Simulation summary

r2SCAN on rescaled PBEsol geometries gives a freestanding 0.68 nm thick membrane with (111) surface orientation, made of cubic Pt [Fm-3m, cubic] (3 atomic layers, with 7.5 O atoms/nm² adsorbed in an ordered layer on the top face) (remark: this method missed its lab check on elements' work functions) a work function Φ averaged over both faces of 6.02 eV.